Relaxed structures from a DFT study of an O vacancy near the interface of orthorhombic Hf0.5Zr0.5O2(100) on amorphous Al2O3

They can include metastable forms and reference structures, such as a clean host or a free molecule. Learned potentials proposed many of the starting structures, and made any amorphous part.

A periodic cell (Al54Hf25O180Zr25, charge +1, net moment 1 μB), relaxed in HSE06:
284
Lattice="11.3069 0 0 0.0483 11.343 0 0 0 24.4208" pbc="T T T"
O 6.204 1.602 0.106
O 7.107 3.976 0.075
O 3.613 8.186 0.115
O 7.529 8.687 0.096
O 4.482 10.778 0.09
O 1.39 3.401 0.194
O 4.698 4.502 0.234
O 8.628 6.117 0.169
O 10.069 10.088 0.374
O 8.953 2.192 0.472
O 11.133 6.474 0.515
O 1.806 10.999 0.515
Zr 6.406 11.115 0.947
Zr 1.909 1.642 1.148
Zr 4.144 6.392 1.056
Zr 8.866 4.263 1.152
Zr 11.095 8.333 1.22
Hf 1.071 5.077 1.427
Hf 9.861 0.627 1.547
Hf 5.536 3.05 1.468
Hf 7.549 7.224 1.499
Hf 3.24 9.739 1.462
O 3.776 1.832 1.813
O 8.152 10.965 1.958
O 10.643 4.056 2.082
O 1.528 8.617 2.072
O 5.923 6.201 2.24
O 9.448 7.935 2.414
O 0.406 1.152 2.491
O 2.794 5.654 2.526
O 5.078 10.227 2.463
O 7.302 3.424 2.571
O 6.051 1.226 2.71
O 3.847 8.014 2.736
O 1.619 3.411 2.799
O 8.361 5.682 2.793
O 10.551 10.3 2.861
O 0.379 6.416 3.102
O 7.096 8.561 3.097
O 2.64 10.964 3.112
O 9.389 1.785 3.203
O 4.877 3.963 3.218
Zr 4.343 0.641 3.723
Zr 8.793 9.662 3.701
Zr 11.141 2.897 3.78
Zr 2.107 7.433 3.785
Zr 6.588 5.136 3.858
Hf 7.554 1.85 4.076
Hf 3.07 4.09 4.116
Hf 9.881 6.374 4.072
Hf 5.325 8.652 4.084
Hf 0.798 10.9 4.096
O 3.191 2.03 4.638
O 7.733 11.124 4.632
O 10.013 4.347 4.672
O 5.453 6.622 4.713
O 0.955 8.868 4.655
O 0.151 1.286 5.125
O 2.414 5.832 5.128
O 9.219 8.106 5.084
O 4.693 10.393 5.114
O 6.937 3.542 5.189
O 5.809 1.3 5.377
O 1.314 3.55 5.413
O 8.096 5.835 5.379
O 3.559 8.125 5.387
O 10.38 10.371 5.437
O 8.849 2.039 5.823
O 4.348 4.306 5.847
O 11.131 6.581 5.811
O 6.631 8.865 5.798
O 2.097 11.096 5.83
Zr 1.951 1.787 6.4
Zr 8.745 4.088 6.406
Zr 4.225 6.365 6.406
Zr 11.008 8.632 6.396
Zr 6.51 10.9 6.382
Hf 9.975 0.616 6.716
Hf 5.493 2.876 6.743
Hf 0.961 5.147 6.721
Hf 7.76 7.424 6.707
Hf 3.255 9.698 6.738
O 3.778 1.73 7.316
O 10.577 3.997 7.312
O 6.072 6.277 7.268
O 1.529 8.6 7.312
O 8.311 10.83 7.317
O 0.45 1.115 7.731
O 2.729 5.667 7.715
O 7.261 3.416 7.764
O 9.521 7.957 7.76
O 5.047 10.205 7.792
O 6.141 1.153 8.038
O 8.447 5.674 7.984
O 3.89 7.958 8.015
O 10.642 10.203 8.032
O 1.61 3.386 8.05
O 9.405 1.773 8.478
O 4.905 3.986 8.496
O 0.384 6.304 8.453
O 7.169 8.518 8.457
O 2.691 10.823 8.498
Zr 4.391 0.575 9.035
Zr 11.104 2.86 9.036
Zr 6.626 5.159 9.004
Zr 2.12 7.381 9.008
Zr 8.845 9.711 9.074
Hf 9.881 6.398 9.341
Hf 0.823 10.808 9.285
Hf 7.607 1.85 9.412
Hf 3.1 3.997 9.353
Hf 5.387 8.567 9.403
O 5.366 6.521 9.846
O 0.959 8.817 9.935
O 3.228 1.97 9.969
O 10.097 4.38 10.006
O 7.73 11.173 9.982
O 2.448 5.719 10.249
O 0.202 1.179 10.305
O 7.013 3.588 10.35
O 9.304 8.118 10.419
O 8.067 5.886 10.537
O 4.749 10.326 10.502
O 10.318 10.424 10.629
O 5.752 1.335 10.716
O 1.311 3.456 10.688
O 3.534 8.051 10.689
O 6.782 8.893 11.009
O 8.907 2.044 11.149
O 11.125 6.632 11.171
O 2.134 10.932 11.199
O 4.335 4.224 11.267
Zr 1.877 1.559 11.515
Zr 8.611 4.17 11.641
Zr 4.113 6.265 11.64
Zr 11.069 8.752 11.65
Zr 6.519 10.851 11.695
Hf 0.798 5.049 11.819
Hf 7.884 7.419 11.961
Hf 10.014 0.615 12.143
Hf 3.393 9.553 12.1
Hf 5.338 2.706 12.21
O 5.909 6.831 12.346
O 10.44 4.187 12.645
O 2.279 5.977 12.732
O 8.443 10.707 12.698
O 3.396 1.931 12.822
O 1.524 8.538 12.808
O 0.382 1.652 12.923
O 7.085 3.388 12.961
O 8.301 5.712 13.095
O 9.677 8.113 13.142
O 11.132 10.364 13.101
O 6.091 0.91 13.207
O 5.19 9.795 13.181
O 3.859 7.668 13.473
O 1.35 3.882 13.812
O 7.392 8.275 13.816
O 9.419 1.998 13.868
Al 10.933 3.013 13.882
Al 5.657 7.782 13.905
O 2.868 10.412 13.919
Al 2.881 2.955 14.141
Al 2.234 7.163 14.057
Al 8.658 9.544 14.066
O 4.415 3.787 14.167
Al 1.195 9.905 14.18
Al 7.917 2.736 14.351
Al 6.378 0.342 14.842
Al 7.698 5.736 14.752
O 5.937 6.062 14.81
Al 10.152 7.439 14.798
Al 4.227 9.926 15.005
Al 4.478 5.161 15.233
O 2.695 5.706 15.339
O 1.516 8.323 15.285
O 7.747 10.557 15.256
O 8.158 4.14 15.404
O 10.023 9.149 15.406
O 6.999 1.821 15.482
O 5.303 8.525 15.495
O 10.852 3.798 15.603
O 0.827 11.056 15.619
O 2.13 2.594 15.717
Al 1.26 4.347 15.676
O 8.884 6.652 15.745
O 4.967 0.003 15.783
Al 1.578 1.079 16.505
O 3.237 9.881 16.52
Al 11.04 10.049 16.583
Al 9.395 3.953 16.681
Al 8.225 10.305 16.941
O 4.443 4.906 16.986
Al 6.136 8.159 17.014
Al 2.191 8.605 16.952
Al 7.333 1.991 17.179
O 9.075 2.314 17.324
O 7.865 8.64 17.345
O 1.25 5.064 17.35
O 6.655 6.468 17.445
O 9.813 10.927 17.43
Al 4.309 11.002 17.472
Al 2.955 5.643 17.609
O 7.284 0.292 17.719
O 2.772 0.719 17.749
Al 8.563 6.883 17.688
O 0.415 1.427 17.78
O 3.088 7.366 17.771
O 0.712 9.19 17.787
O 6.449 3.239 17.851
Al 5.959 4.869 17.925
O 5.344 9.436 17.924
O 9.026 5.077 17.986
O 10.353 7.146 18.242
Al 10.056 1.168 18.319
Al 0.221 5.84 18.61
O 5.035 0.326 18.974
Al 1.636 1.11 19.155
Al 0.041 8.342 19.286
Al 6.869 0.13 19.426
O 3.15 5.373 19.395
O 1.226 7.012 19.467
Al 5.007 9.232 19.611
O 5.87 4.939 19.686
O 7.997 6.805 19.719
O 10.207 2.161 19.822
O 1.689 2.861 19.763
O 10.857 4.759 19.816
Al 3.063 7.268 19.816
O 3.226 9.207 19.838
O 8.83 0.222 19.913
O 5.006 7.496 19.877
Al 9.048 5.147 19.979
O 0.524 11.199 19.951
O 9.828 8.909 20.125
O 8.111 3.717 20.322
Al 3.063 3.887 20.3
O 6.415 10.057 20.348
O 2.761 0.539 20.448
Al 4.437 1.084 20.438
O 6.818 1.634 20.35
O 4.455 2.839 20.361
Al 0.101 3.229 20.446
Al 6.316 6.465 20.35
Al 6.277 3.387 20.511
Al 8.601 2.004 20.642
Al 10.257 10.595 20.648
Al 2.054 10.25 20.734
O 0.817 8.955 20.956
Al 8.91 7.71 21.154
O 9.311 6.005 21.584
O 3.025 7.198 21.816
O 4.982 0.307 21.958
O 2.509 4.311 21.971
O 7.731 8.723 22.026
O 0.224 2.778 22.148
O 6.415 6.264 22.087
Al 6.309 10.315 22.106
O 6.249 3.523 22.313
O 8.739 2.068 22.405
O 0.463 6.375 22.445
Al 0.265 8.133 22.403
O 2.775 10.119 22.407
O 10.282 10.585 22.398
O 5.29 8.907 22.549
Al 2.12 5.925 22.664
Al 3.588 8.579 22.814
O 9.86 8.008 22.889
Al 1.791 2.998 22.95
Al 3.634 0.152 23.116
Al 6.585 7.793 23.111
Al 10.058 6.013 23.304
O 2.728 1.612 23.396
Al 7.319 2.501 23.434
Al 10.183 2.481 23.425
Al 6.059 4.991 23.422
Al 8.832 9.593 23.404
O 7.415 10.879 23.389
O 10.035 4.235 23.789
O 0.804 8.957 23.826
Al 0.232 10.693 23.817
O 11.127 1.106 24.241
O 5.92 6.698 24.341
O 2.417 5.843 24.387

A periodic cell (Al54Hf25O180Zr25), relaxed in HSE06:
284
Lattice="11.3069 0 0 0.0483 11.343 0 0 0 24.4208" pbc="T T T"
O 6.202 1.598 0.097
O 7.11 3.964 0.052
O 3.613 8.175 0.12
O 7.532 8.673 0.106
O 4.479 10.781 0.096
O 1.377 3.392 0.169
O 4.7 4.495 0.236
O 8.627 6.103 0.171
O 10.074 10.069 0.394
O 8.98 2.184 0.496
O 11.134 6.456 0.518
O 1.805 10.989 0.522
Zr 6.411 11.111 0.944
Zr 1.911 1.64 1.132
Zr 8.869 4.246 1.149
Zr 4.144 6.385 1.058
Zr 11.104 8.309 1.23
Hf 1.076 5.065 1.419
Hf 5.539 3.044 1.467
Hf 7.556 7.211 1.504
Hf 3.246 9.734 1.463
Hf 9.87 0.616 1.552
O 3.777 1.831 1.804
O 8.154 10.962 1.962
O 10.648 4.053 2.08
O 1.537 8.613 2.076
O 5.928 6.189 2.238
O 9.451 7.926 2.42
O 0.417 1.146 2.489
O 2.797 5.649 2.523
O 5.088 10.221 2.464
O 7.307 3.417 2.561
O 6.053 1.224 2.71
O 3.856 8.008 2.739
O 1.627 3.407 2.789
O 8.368 5.672 2.797
O 10.554 10.298 2.879
O 0.384 6.422 3.095
O 7.103 8.553 3.099
O 2.651 10.954 3.118
O 9.4 1.781 3.21
O 4.884 3.958 3.215
Zr 4.35 0.637 3.726
Zr 8.795 9.657 3.707
Zr 11.151 2.894 3.778
Zr 2.115 7.433 3.789
Zr 6.594 5.133 3.862
Hf 7.565 1.846 4.076
Hf 3.077 4.09 4.115
Hf 9.889 6.372 4.075
Hf 5.333 8.653 4.088
Hf 0.807 10.899 4.103
O 3.202 2.03 4.634
O 7.744 11.123 4.634
O 10.027 4.346 4.668
O 5.464 6.623 4.708
O 0.966 8.867 4.657
O 0.164 1.288 5.125
O 2.426 5.833 5.125
O 9.231 8.107 5.089
O 4.705 10.395 5.118
O 6.951 3.539 5.18
O 5.824 1.299 5.38
O 1.33 3.551 5.411
O 8.11 5.834 5.38
O 3.571 8.128 5.388
O 10.398 10.373 5.452
O 8.861 2.037 5.824
O 4.364 4.309 5.839
O 11.145 6.582 5.808
O 6.645 8.868 5.798
O 2.111 11.099 5.832
Zr 1.964 1.79 6.406
Zr 8.761 4.088 6.41
Zr 4.241 6.369 6.41
Zr 11.022 8.634 6.407
Zr 6.524 10.903 6.392
Hf 9.99 0.62 6.727
Hf 5.505 2.88 6.744
Hf 0.976 5.15 6.724
Hf 7.778 7.427 6.712
Hf 3.271 9.703 6.747
O 3.792 1.733 7.312
O 10.592 3.999 7.307
O 6.091 6.279 7.259
O 1.545 8.605 7.31
O 8.325 10.837 7.322
O 0.467 1.119 7.731
O 2.745 5.675 7.708
O 7.274 3.421 7.751
O 9.539 7.96 7.764
O 5.064 10.212 7.797
O 6.153 1.161 8.045
O 8.464 5.679 7.985
O 3.91 7.965 8.009
O 10.655 10.21 8.045
O 1.624 3.397 8.055
O 0.401 6.307 8.449
O 9.421 1.783 8.482
O 4.921 3.994 8.487
O 7.189 8.527 8.452
O 2.707 10.824 8.502
Zr 11.124 2.867 9.046
Zr 6.649 5.163 9.008
Zr 2.138 7.39 9.013
Zr 4.406 0.587 9.052
Zr 8.864 9.715 9.09
Hf 0.84 10.815 9.304
Hf 7.625 1.853 9.419
Hf 3.121 4.005 9.362
Hf 9.903 6.394 9.353
Hf 5.409 8.58 9.407
O 5.396 6.539 9.831
O 0.966 8.818 9.936
O 3.23 1.976 9.958
O 10.104 4.374 10.001
O 7.745 11.177 9.985
O 2.478 5.734 10.24
O 0.218 1.196 10.301
O 7.063 3.599 10.327
O 9.328 8.121 10.423
O 8.093 5.891 10.543
O 4.776 10.34 10.511
O 10.333 10.436 10.645
O 5.764 1.355 10.728
O 1.333 3.48 10.71
O 3.556 8.069 10.667
O 6.814 8.901 11.008
O 8.909 2.025 11.167
O 4.386 4.244 11.229
O 11.15 6.623 11.166
O 2.145 10.94 11.196
Zr 1.881 1.567 11.534
Zr 4.138 6.281 11.627
Zr 8.63 4.162 11.655
Zr 11.076 8.757 11.667
Zr 6.551 10.862 11.711
Hf 0.815 5.059 11.862
Hf 7.914 7.417 11.97
Hf 3.421 9.563 12.101
Hf 10.018 0.622 12.191
Hf 5.313 2.723 12.236
O 5.932 6.848 12.331
O 10.461 4.16 12.648
O 2.335 5.983 12.724
O 8.469 10.671 12.731
O 3.391 2.023 12.783
O 1.539 8.551 12.789
O 0.392 1.683 12.932
O 7.087 3.381 12.955
O 8.307 5.698 13.095
O 11.142 10.367 13.116
O 6.109 0.91 13.219
O 9.732 8.055 13.159
O 5.232 9.809 13.184
O 3.875 7.728 13.409
O 7.42 8.252 13.828
O 9.426 2.007 13.896
O 1.329 3.966 13.934
Al 5.667 7.818 13.886
O 2.888 10.433 13.902
Al 10.961 3.023 13.952
Al 2.246 7.225 14.027
O 4.375 3.85 14.144
Al 8.725 9.472 14.107
Al 2.846 2.968 14.201
Al 1.212 9.917 14.196
Al 7.907 2.741 14.36
Al 7.679 5.767 14.746
Al 6.419 0.312 14.843
O 5.925 6.105 14.79
Al 10.289 7.274 14.824
Al 4.233 9.955 15.008
Al 4.455 5.222 15.201
O 2.741 5.909 15.329
O 1.574 8.394 15.267
O 7.798 10.535 15.271
O 8.062 4.155 15.412
Al 0.841 5.118 15.4
O 10.052 9.038 15.424
O 7.012 1.799 15.491
O 2.307 2.096 15.52
O 5.292 8.537 15.485
O 10.766 3.901 15.59
O 0.785 10.96 15.646
O 8.881 6.627 15.758
O 5.078 11.318 15.814
Al 1.652 0.906 16.501
O 3.24 9.916 16.514
Al 11.013 9.965 16.599
Al 9.333 4.012 16.657
O 4.413 4.917 16.948
Al 2.202 8.628 16.944
Al 6.117 8.157 17.004
Al 8.215 10.306 16.97
Al 7.315 1.992 17.189
O 1.156 5.249 17.228
O 9.065 2.344 17.271
O 6.622 6.471 17.442
O 7.846 8.64 17.355
Al 2.898 5.668 17.505
O 9.817 10.915 17.452
Al 4.334 10.991 17.492
O 0.47 1.393 17.747
Al 8.54 6.887 17.676
O 7.309 0.302 17.766
O 2.779 0.624 17.844
O 3.074 7.386 17.791
O 0.713 9.156 17.809
O 6.423 3.236 17.867
Al 5.915 4.869 17.906
O 5.326 9.415 17.934
O 8.959 5.086 18
Al 10.11 1.225 18.178
O 10.312 7.149 18.279
Al 0.197 5.852 18.607
O 5.05 0.303 18.997
Al 1.635 1.074 19.171
O 3.087 5.34 19.315
Al 11.341 8.335 19.315
Al 6.876 0.102 19.475
O 1.197 6.993 19.503
Al 4.979 9.212 19.619
O 5.844 4.939 19.674
O 7.963 6.81 19.732
O 10.16 2.085 19.765
O 1.652 2.829 19.754
O 10.829 4.714 19.769
Al 3.037 7.245 19.778
O 4.971 7.475 19.882
O 3.205 9.197 19.851
Al 9.02 5.135 19.958
O 0.516 11.182 19.986
O 8.719 0.151 20.084
O 9.824 8.903 20.148
O 4.425 2.835 20.339
O 8.101 3.693 20.321
Al 3.023 3.874 20.255
Al 6.291 6.459 20.348
Al 4.435 1.078 20.444
O 6.773 1.636 20.36
Al 0.051 3.177 20.406
O 6.382 10.016 20.364
O 2.754 0.536 20.503
Al 6.251 3.384 20.481
Al 8.565 1.96 20.644
Al 10.226 10.595 20.671
Al 2.042 10.239 20.754
O 0.816 8.937 20.98
Al 8.894 7.697 21.147
O 9.312 5.992 21.566
O 3.023 7.17 21.818
O 2.483 4.289 21.944
O 4.988 0.3 21.971
O 7.733 8.715 22.04
O 0.185 2.745 22.119
O 6.408 6.259 22.087
Al 6.307 10.296 22.115
O 6.209 3.53 22.292
O 8.712 2.065 22.413
Al 0.258 8.113 22.416
O 2.774 10.095 22.424
O 10.285 10.559 22.424
O 0.456 6.355 22.453
O 5.287 8.891 22.57
Al 2.114 5.899 22.655
Al 3.583 8.551 22.812
Al 1.76 2.971 22.917
O 9.855 7.982 22.904
Al 3.628 0.139 23.11
Al 6.586 7.783 23.118
Al 10.051 5.997 23.294
O 2.71 1.597 23.391
Al 7.268 2.505 23.391
Al 10.164 2.464 23.427
Al 6.049 4.989 23.416
Al 8.837 9.576 23.414
O 7.41 10.862 23.405
O 10.03 4.221 23.781
O 0.803 8.934 23.841
Al 0.233 10.672 23.828
O 11.129 1.09 24.236
O 5.921 6.686 24.343
O 2.422 5.827 24.38
